FeCo3 (space group Fm-3m), (110) surface, ending in FeCo3 over FeCo3 / r²SCAN / work function: 4.8 eV
Ag2SO3 (space group P21/c), point defect Cd_Ag, 4e site, x = 0.37, y = 0.11, z = 0.56, in the growth limit that most favours the defect / r2SCAN with HSE06 band edges / formation energy with Fermi level at valence band top (charge +1): 0.14 eV / formation energy with Fermi level at valence band top (charge 0): 2.45 eV / formation energy with Fermi level at valence band top (charge -1): 4.81 eV
MgCd2S3 (space group Imm2), F on S's site, site 2b at 0 0.5 0.27 / r2SCAN with HSE06 band edges (remark: further charges may be stable) / transition level above valence band (+1/-1): 2.33 eV / transition level below conduction band (+1/-1): 0.45 eV
ErPt2Si2 (space group I4/mmm), (001) surface, ending in half a plane of Er over Si / r²SCAN / surface energy: 1.7 J/m2